NiCdF6 in R-3, #148, uniaxially strained by +2% along [0001], zero transverse strain
functional: PBEsol+U
computed energy gap: 1.9 eV

Sr2RuAlO6 in Fm-3m, #225, biaxial ε_∥ = -1%, (001) plane
functional: r2SCAN
remark: not the ground state
mean atomic volume: 11 A^3/atom

Nb3GaC2 in P63/mmc, #194
functional: PBEsol
formation energy: -0.7 eV/atom

PtNi7 in Cmmm, #65
functional: PBEsol
maximum first-shell bond length around nickel: 2.571 Å

Co4Cu3 in I4/mmm, #139
functional: r2SCAN
total magnetic moment per atom: 1.0 μB/atom

Hf3Br2Cl4 in P3m1, #156, biaxial ε_∥ = -2.25%, (0001) plane
functional: r2SCAN+D3(BJ)
remark: doubtful: two programs disagree under rev-vdW-DF2
strain energy E_s: 14.03 meV per atom

SnTiSe4 in P-42c, #112
functional: rSCAN
computed energy gap: 0.0 eV

Cd8SeS3Te4 in Pm
functional: HSE06
shortest S–neighbor distance in the first coordination shell: 2.542 Å
maximum first-shell bond length around sulfur: 2.645 Å

Hg5Se4Te in R3m, #160, biaxial ε_∥ = +1.5%, (0001) plane
functional: PBEsol
computed energy gap: 0.0 eV

AlHf2NbO8 in I-4m2, -2.4% biaxial strain in the (001) plane, other dimensions held
functional: SevenNet-l3i5 (machine-learned potential)
strain energy E_s: 20.13 meV per atom
average in-plane stress (tensile positive): -11.51 GPa

Ta2In2O2BrCl7 in P1, #1
functional: LDA
remark: doubtful: it includes the strain energy of another functional's geometry
formation energy: -1.9 eV/atom

Nb3Ru5Ni4 in Pmmm, -2% biaxial strain in the (100) plane
functional: HISS
computed energy gap: 0.0 eV

Na2MnSiSe4 in P-4, #81, biaxial ε_∥ = -0.5%, (100) plane
functional: PBEsol+DMFT
largest local d moment surviving at long times in the paramagnet: 4.753 μ_B
largest instantaneous d-shell magnetic moment: 4.779 μ_B

Tl4SiGeS10 in P1
functional: PBEsol
formation energy: -0.2 eV/atom

Al7P6Sb in Cm, #8
functional: PBEsol
remark: doubtful
m_e*: 0.32 m0

In2Al5P3Sb4 in R3m, #160
functional: PET-OMat-S (machine-learned potential)
mean atomic volume: 28 A^3/atom

SrPtCd6 in P4/mmm, on the lattice of SrPtIn6
functional: r2SCAN
density of states N(E) averaged over approximately E_F ± 0.2 eV: 0.509 states/eV per atom

Mg4CoCu3 in P4/mmm
functional: HSE06
frequency of the lowest Γ-point optical mode (negative values denote imaginary frequencies): 63.17 cm^-1

Cu2AlGaSSe3 in P1, #1
functional: WC
computed E_g^dir: 0.640 eV

Fe2Mn3Pt2Ni in Pmm2
functional: PBEsol
mean atomic volume: 12 A^3/atom

Fe3As2O8 in P-1, #2, biaxial ε_∥ = -1%, (001) plane
functional: HSE06
maximum first-shell bond length around arsenic: 1.698 Å
relative change in the (001) interplanar spacing: 0.916 %

P in R-3m, +2.4% uniaxial strain along [0001]
functional: r2SCAN+D3(BJ)
strain energy E_s: 0.826 meV per atom
uniaxial stress (+ tensile, − compressive): 0.397 GPa

Pb2CdS2Se in C2, #5
functional: r2SCAN
orientationally averaged effective hole mass (harmonic average): 0.293 m0
energy relative to the Imm2 ordering: 2.158 meV per atom

La2Pt3Hg3 in Amm2, #38, biaxial ε_∥ = -1.6%, (001) plane
functional: r2SCAN
unit-cell parameter a: 4.499 Å
unit-cell parameter b: 6.069 Å
c lattice constant: 13.44 Å
density: 13.26 g/cc
nearest-neighbor distance averaged over all atoms: 2.880 Å
shortest Pt–neighbor distance in the first coordination shell: 2.797 Å